Task: estimate the r2SCAN+rVV10 result for CaMg₄Ir intermetallic [Pmma].
Answer: electronic DOS in a window of about ±0.4 eV centered on the Fermi energy 0.474 states/eV per atom

Task: estimate the DFT-r2SCAN result for the (112̄0) surface plane of CsRb₃Au₄ intermetallic [R3̄m] (11.5-Å-thick slab).
Answer: ionization potential (IP) 3.5 eV

Task: estimate the DFT-HSE06 result for TiZn3 [P63/mmc].
Answer: calculated band-gap energy 0.0 eV

Task: estimate the DFT-r2SCAN result for a neutral Ni-on-Fe antisite in Sr2FeNiO6 [Fm-3m] (40-atom cell).
Answer: average outward relaxation of the first-neighbor shell around the defect 0.020 angstrom and maximum host-atom displacement Δr_max 0.022 angstrom

Task: estimate the BEEF-vdW result for a F-for-O substitution (FO) (site 1 of 7) in thorium tantalum oxide ThTa₂O₇ [C2/m] (1/28 substitution) (remark: doubtful: it includes the strain energy of another functional's geometry).
Answer: substitution energy 0.7 eV

Q: What does r2SCAN+SOC give for La₂Ir₄InGa₃ intermetallic [P4̄m2]?
A: The electronic DOS in a window of about ±0.4 eV centered on the Fermi energy is 0.466 states/eV per atom.

Task: estimate the DFT-r2SCAN result for thallium hexafluorogermanate [Fm3̄m].
Answer: formation enthalpy -2.5 eV/atom

Q: What does DFT-HSE06 give for a Mo-for-W substitution (MoW) in titanium tungsten phosphide TiWP₂ [P3̄m1] (1/9 substitution)?
A: The electronic DOS in a window of about ±0.4 eV centered on the Fermi energy is 0.331 states/eV per atom.

Q: What does DFT-PBEsol give for the (101) surface plane of Y₂ScCu₃ intermetallic [P4/mmm] (15.9-Å-thick slab)?
A: The work function is 3.5 eV.

Q: What does r2SCAN+D3(BJ) give for the (101̄0) surface plane of calcium copper indium silicide Ca₃CuIn₃Si₂ [P6̄2m] (12.5-Å-thick slab)?
A: The work function is 3.1 eV.

Q: What does DFT-HSE06 give for Cu₂PdPt₃Rh₃Ti₃ [P1̄]?
A: The formation enthalpy is -0.8 eV/atom.

Task: estimate the DFT-HSE06 result for the neutral Sr vacancy (VSr) (6-fold site) in strontium indium phosphide Sr₈In₂P [P1̄] (simulation box of 33 atoms).
Answer: electronic DOS in a window of about ±0.4 eV centered on the Fermi energy 0.675 states/eV per atom

Q: What does DFT-r2SCAN give for the (001) surface plane of nickel copper selenide Ni₄CuSe₈ [F4̄3m] (4.9-Å-thick slab)?
A: The E_surf is 0.3 J/m2.

Task: estimate the DFT-r2SCAN result for the neutral Mo vacancy (VMo) in Nb₂MoRu₉ intermetallic [P4/mmm] (simulation box of 48 atoms).
Answer: electronic DOS in a window of about ±0.4 eV centered on the Fermi energy 1.069 states/eV per atom

Task: estimate the DFT-PBEsol result for the strontium magnesium aluminum silicide SrMgAlSi₃ [P3m1].
Answer: formation enthalpy -0.2 eV/atom

Q: What does r2SCAN+SOC give for a Cd-for-Al substitution (CdAl) (next to 1 C and 3 N) in Al₆C₃N₂ [R3̄m] (1/18 substitution) (remark: doubtful: it includes the strain energy of another functional's geometry)?
A: The substitution energy is 3.2 eV.

Task: estimate the optB88-vdW result for a Bi-for-Sb substitution (BiSb) (3-fold site) in barium antimonide BaSb₃ [C2/m] (1/24 substitution) (remark: doubtful: it includes the strain energy of another functional's geometry).
Answer: substitution energy 0.1 eV

Q: What does PET-MAD-S 1.6 (machine-learned potential) give for the cesium palladium hydride Cs₂PdH₆ [Fm3̄m]?
A: The atomic volume is 20 Å³/atom.

Task: estimate the PET-OMAD-S (machine-learned potential) result for In3GaSc2P6 [C222].
Answer: atomic volume 25 Å³/atom

Task: estimate the DFT-r2SCAN result for the (110) surface plane of MgScRhPd intermetallic [F4̄3m] (11.2-Å-thick slab).
Answer: nearest-neighbor distance averaged over all atoms 2.688 angstrom, z_max − z_min of the slab's atomic positions 9.394 angstrom and shortest nearest-neighbor distance 2.576 angstrom

Task: estimate the MS-PBEl result for Co₂PtNi intermetallic [I4/mmm].
Answer: electronic DOS in a window of about ±0.4 eV centered on the Fermi energy 0.811 states/eV per atom, spin polarisation in the vicinity of the Fermi level -55.48 % and maximum local spin moment 1.981 Bohr magnetons

Task: estimate the r2SCAN+D3(BJ) result for an Au-for-Ag substitution (AuAg) (site 1 of 3) in Pt₃Ag₅ intermetallic [R3̄m] (1/20 substitution).
Answer: substitution energy 0.0 eV

Q: What does DFT-r2SCAN give for neutral La on the Al site (LaAl) in lanthanum copper aluminum silicide LaCuAlSi₂ [I4̄m2] (simulation box of 25 atoms)?
A: The average outward relaxation of the first-neighbor shell around the defect is 0.255 angstrom and the maximum host-atom displacement Δr_max is 0.263 angstrom.

Experimentally, undoped ZnS (sphalerite, F-43m) has a band gap of 3.7 eV (0 K).
Q: What does M06-SX give for Se substituting for Zn (site 1 of 8) in ZnS [P3m1] (1 in 24)?
A: The calculated width of the largest electronic gap close to EF is 2.613 eV and the calculated E_gap (HOMO-LUMO) is 2.613 eV.

Task: estimate the DFT-r2SCAN result for a Zn-for-Ge substitution (ZnGe) in yttrium iron germanide YFeGe [I4/mmm] (1/10 substitution) (remark: doubtful: it relaxed to a cell whose proportions differ from the given one's by over 8%).
Answer: electronic DOS in a window of about ±0.4 eV centered on the Fermi energy 0.659 states/eV per atom, spin polarisation in the vicinity of the Fermi level -36.42 %, net spin magnetization integrated over the cell 21.96 Bohr magnetons and maximum local spin moment 2.915 Bohr magnetons

Q: What does DFT (LDA) give for a nanosheet of tantalum sulfide Ta₂S?
A: The formation enthalpy is -0.7 eV/atom.

Task: estimate the DFT-PBEsol result for WPt₈ intermetallic [I4/mmm].
Answer: B0 295 GPa

Task: estimate the DFT-r2SCAN result for neutral Pb on the Se site (PbSe) (site 2 of 2) in Pb₄SSe₃ [Imm2] (simulation box of 32 atoms) (remark: doubtful: the moment doesn't fit the electron count, so bands are partly filled on this k-mesh).
Answer: net spin magnetization integrated over the cell 0.645 Bohr magnetons and maximum local spin moment 0.109 Bohr magnetons

Task: estimate the DFT-PBEsol result for a neutral Sn-on-Au antisite (next to 3 Bi, 2 Cu and 3 Sn) in Au2Cu2Sn3Bi [P3m1] (32-atom cell, from the pure elements).
Answer: E_f 0.8 eV

Task: estimate the r2SCAN+D4 result for BiInSb₂Se₆ [Cm].
Answer: formation enthalpy -0.4 eV/atom

Q: What does DFT-r2SCAN give for an In-for-Ni substitution (InNi) in CuAl2-type NiTa₂ (1/8 substitution)?
A: The substitution energy is 2.2 eV.

Q: What does HISS give for the (112̄0) surface plane of IrCo₂ intermetallic [P6̄m2] (5.2-Å-thick slab) (remark: not the ground state; doubtful: the run may have ended in a false, metastable or unconverged electronic or spin state)?
A: The spin polarisation in the vicinity of the Fermi level is 44.91 % and the maximum local spin moment is 2.270 Bohr magnetons.